When YCu4Ge2 (space group Cmmm) is calculated with DFT-r2SCAN, the 4p orbital population per Ge atom (occupied states) is 3.3 and the band center ε_4p − EF of occupied Ge states is -3.73 eV.
We ran DFT-r2SCAN on AlCu2Pt8 (space group C2/m) and found that its 5d orbital population per Pt atom (occupied states) is 9.0, its band center ε_5d − EF of occupied Pt states is -3.47 eV, its 3d orbital population per Cu atom (occupied states) is 9.7, its band center ε_3d − EF of occupied Cu states is -2.38 eV, its 3p orbital population per Al atom (occupied states) is 2.2 and its band center ε_3p − EF of occupied Al states is -5.05 eV.